Calculated properties

| Crystal | Space group | System | Functional | Remark | Effective mass of electrons [mₑ] |
|---|---|---|---|---|---|
| As1 Bi1 Ca2 O1 Sr2 | I4mm | ε_biax = +3% in the (110) plane, all other strains zero | DFT-r2SCAN | - | 0.25 |
| Cu1 F1 Se1 Sr1 | P4/nmm | - | r2SCAN+D3(BJ) | - | 0.29 |
| gallium monoxide | Imm2 | - | DFT (LDA) | - | 0.28 |
| As1 Ca1 Na1 | F-43m | - | DFT-r2SCAN | doubtful | 0.61 |
| strontium metatantalate | P-31m | - | DFT-PBEsol | - | 1.40 |
| Ba1 Br1 O6 Rh1 | P312 | - | DFT-r2SCAN | doubtful: two programs disagree under PBEsol | 2.02 |
| C6H9N3S2 | P21 | - | rVV10 | doubtful | 1.81 |
| C4H10F4GeS2 | P21/c | at a pressure of 1.5 GPa | HSE06+D3(BJ) | doubtful | 2.92 |
| La3YSc2O9 | P3m1 | on the lattice of La3YLu2O9 | DFT-PBEsol | - | 1.44 |
| As1 O8 Sc2 V1 | I-4 | - | DFT-r2SCAN | - | 3.49 |
| C18H12N4 | P-1 | at a pressure of 0.5 GPa | DFT (LDA) | - | 1.36 |
| Na2TlNbO4 | I-42m | +2% biaxial strain in the (110) plane, other dimensions held | DFT-PBEsol | - | 0.66 |
| Ca2 Mg1 Te3 | Immm | - | DFT (LDA) | doubtful | 0.33 |
| Rb1 Sc2 Se4 Tl1 | P-6m2 | - | HSE12s | - | 0.81 |
| cubic double perovskite strontium aluminum niobate | - | uniaxial strain ∥ [111]: +2.4% | DFT-r2SCAN | doubtful: the result may have an error that comes from the set-up or the analysis | 0.96 |
| Ag1 Hg1 I1 S1 | Pmma | - | DFT (LDA) | - | 0.23 |
| Na2 Se4 Sn1 Sr1 | I-42m | - | rMS-RPBEl | - | 0.31 |
| Cl3 Si1 | R-3 | ε_biax = -2.4% in the (0001) plane, all other strains zero | rev-vdW-DF2 | - | 1.35 |
| tetragonal gadolinium niobate | - | - | DFT-r2SCAN | - | 1.94 |
| C6H2F4O2 | P21/c | at a pressure of 2 GPa | rVV10 | - | 0.60 |
| strontium metaniobate | P-31m | biaxially strained by -0.8% in the (0001) plane | DFT-r2SCAN | - | 1.58 |
| Ca1 Ge2 Mg1 P4 | I-4 | - | EV93 | - | 0.26 |
| Cd3 Mg3 S4 Se2 | P3m1 | biaxially strained by +1.5% in the (0001) plane | DFT-PBEsol | - | 0.17 |
| Ca4 O10 Zr3 | I4/mmm | - | DFT-r2SCAN | - | 0.55 |
| Ge2 H7 N3 O2 | P-1 | - | TASK | - | 2.69 |
| Ag1 Bi2 Li1 Se4 | P2/m | - | DFT-PBEsol | doubtful: the gap is so narrow that the bands may be inverted | 0.15 |
| macedonite (lead titanium oxide) | - | [110]–[001] shear strain: +0.75% | HISS | doubtful | 1.06 |
| C6H6BrN | P21/m | at a pressure of 1.5 GPa | MS1 | doubtful | 3.07 |
| K2 O6 Ti1 Zr1 | Cm | under uniaxial strain of +1.6% in the [100] direction, other dimensions fixed | DFT-HSE06 | - | 1.51 |
| Ag1 Ba2 Cu1 F2 Te2 | P-4m2 | - | rSCAN | - | 0.33 |
| Cu3 K2 P2 Rb1 | R-3m | uniaxial strain ∥ [11-20]: +2.25% | DFT (LDA) | doubtful | 0.42 |
| Ba3 Ge2 O6 Sr1 | P-3m1 | ε_biax = +2% in the (10-10) plane, all other strains zero | rMS-RPBEl | doubtful | 1.24 |